Calculations on K₂AcScSe₄ (space group #10) (keeping the K₂AcYSe₄ lattice) with PBEsol yield a static relative permittivity of 22.1.

With PBEsol, we obtain for CsYMgSe₃ (space group #63) a static relative permittivity of 11.7.

With r2SCAN, we obtain for Na₃In₂GaO₆ (space group #162) ([0001] axis strained uniaxially by -2%) a static relative permittivity of 10.5.

Calculations on Ga2Al3N5 (space group Imm2) with PBEsol yield a static relative permittivity of 9.2.

With PBEsol, we obtain for YSbO₄ (space group #88) a static relative permittivity of 34.6.

With PBEsol, we obtain for Mg₂HgZnTe₄ (space group #25) (remark: doubtful) a static relative permittivity of 11.7.

With PBEsol, we obtain for CsYTe₂ (space group #194) a static relative permittivity of 13.0.

Calculations on BeZnTe₂ (space group #115) (+1.5% axial strain along [001] at fixed cross-section) with PBEsol yield a static relative permittivity of 10.2.